When ligand substitution in aqueous medium ([Ti(OH)₄(H₂O)₂] + C₁₀H₁₆N₂O₈ ⇄ [Ti(C₁₀H₁₂N₂O₈)(H₂O)] + 5 H₂O) (ligand, in any protonation state: ethylenediaminetetraacetate) is calculated with r²SCAN-D4/SMD//B3LYP-D4 with no outer waters (remark: not checked against measurements, and ωB97M-V/SMD's mean absolute error on binding constants is 8.1 log units), the common logarithm of the reaction equilibrium constant at 25 °C is 26.3.
We ran r²SCAN-D4/SMD//B3LYP-D4 with no outer waters on the aqueous ligand substitution [CrO₃(OH)]⁻ + H₂O₂ → [CrO₂(O₂)(OH)]⁻ + H₂O (ligand, in any protonation state: peroxide) (remark: not checked against measurements, and ωB97M-V/SMD's mean absolute error on binding constants is 8.1 log units) and found that its common logarithm of the reaction equilibrium constant at 25 °C is 3.5.
When ligand substitution in aqueous medium ([NbO(OH)₃(H₂O)₂] + C₃H₄O₄ ⇄ [NbO(C₃H₂O₄)(OH)(H₂O)₂] + 2 H₂O) (ligand, in any protonation state: malonate) is calculated with r²SCAN-D4/SMD//B3LYP-D4 with no outer waters (remark: not checked against measurements, and ωB97M-V/SMD's mean absolute error on binding constants is 8.1 log units), the common logarithm of the reaction equilibrium constant at 25 °C is 3.8.
We ran LC-ωPBE-D3(BJ)/SMD//B3LYP-D4 with no outer waters on the aqueous ligand substitution [VOF₃(OH)(H₂O)]⁻ + HF → [VOF₄(H₂O)]⁻ + H₂O (remark: not checked against measurements, and ωB97M-V/SMD's mean absolute error on binding constants is 8.1 log units) and found that its common logarithm of the reaction equilibrium constant at 25 °C is 7.6.
We ran ωB97M-V/SMD//B3LYP-D4 with 12 explicit outer waters on the aqueous equilibrium [MoO2(C2H3O2)(OH)(H2O)2] + C2H4O2 ⇌ [MoO2(C2H3O2)(C2H4O2)(OH)(H2O)] + H2O (ligand, in any protonation state: acetate) (remark: not checked against measurements, and ωB97M-V/SMD's mean absolute error on binding constants is 1.8 log units) and found that its common logarithm of the reaction equilibrium constant at 25 °C is -1.8 and its ΔrG⦵(25 °C) is 10.2 kJ mol⁻¹.
When the aqueous equilibrium [SiO(OH)3]⁻ + C2H5NO2 ⇌ [Si(C2H4NO2)(OH)4]⁻ (ligand, in any protonation state: glycinate) is calculated with PBE0-D3(BJ)/SMD//B3LYP-D4 with no outer waters (remark: not checked against measurements, and ωB97M-V/SMD's mean absolute error on binding constants is 8.1 log units), the common logarithm of the reaction equilibrium constant at 25 °C is -0.8.
We ran r²SCAN-D4/SMD//B3LYP-D4 with 12 explicit outer waters on the aqueous equilibrium [Hf(OH)2(H2O)6]²⁺ + C6H6O2 ⇌ [Hf(C6H5O2)(OH)(H2O)5]²⁺ + 2 H2O (ligand, in any protonation state: catecholate) (remark: not checked against measurements, and ωB97M-V/SMD's mean absolute error on binding constants is 1.8 log units) and found that its common logarithm of the reaction equilibrium constant at 25 °C is 3.2.
We ran LC-ωPBE-D3(BJ)/SMD//B3LYP-D4 with no outer waters on ligand substitution in aqueous medium ([Ge(C₂H₄NO₂)(OH)₃(H₂O)] + C₂H₅NO₂ ⇄ [Ge(C₂H₄NO₂)₂(OH)₂] + 2 H₂O) (ligand, in any protonation state: glycinate) (remark: not checked against measurements, and ωB97M-V/SMD's mean absolute error on binding constants is 8.1 log units) and found that its common logarithm of the reaction equilibrium constant at 25 °C is 9.1.
When the aqueous speciation reaction [MoOCl(OH)₂(H₂O)₂] + Cl⁻ + H⁺ = [MoOCl₂(OH)(H₂O)₂] + H₂O is calculated with r²SCAN-D4/SMD//B3LYP-D4 with 12 explicit outer waters (remark: not checked against measurements, and ωB97M-V/SMD's mean absolute error on binding constants is 1.8 log units), the common logarithm of the reaction equilibrium constant at 25 °C is -2.0.
We ran ωB97M-V/C-PCM//B3LYP-D4 with no outer waters on the aqueous ligand substitution [MoO₂(HPO₄)(OH)(H₂O)₂]⁻ + H₃PO₄ → [MoO₂(H₂PO₄)₂(OH)(H₂O)]⁻ + H₂O (ligand, in any protonation state: phosphate) (remark: not checked against measurements, and ωB97M-V/SMD's mean absolute error on binding constants is 8.1 log units) and found that its common logarithm of the reaction equilibrium constant at 25 °C is 6.6.
When the aqueous ligand exchange reaction [MoO₃(C₂O₄)]²⁻ + C₂H₂O₄ → [MoO₂(C₂O₄)₂]²⁻ + H₂O (ligand, in any protonation state: oxalate) is calculated with PBE0-D3(BJ)/SMD//B3LYP-D4 with no outer waters (remark: not checked against measurements, and ωB97M-V/SMD's mean absolute error on binding constants is 8.1 log units), the common logarithm of the reaction equilibrium constant at 25 °C is 8.5.
When the reaction of [Si(C₆H₅O₂)(OH)₃] with C₆H₆O₂ in water to give [Si(C₆H₅O₂)₂(OH)₂] and H₂O (ligand, in any protonation state: catecholate) is calculated with ωB97M-V/SMD//B3LYP-D4 with 12 explicit outer waters (remark: not checked against measurements, and ωB97M-V/SMD's mean absolute error on binding constants is 1.8 log units), the common logarithm of the reaction equilibrium constant at 25 °C is -2.7 and the ΔrG⦵(25 °C) is 15.5 kJ mol⁻¹.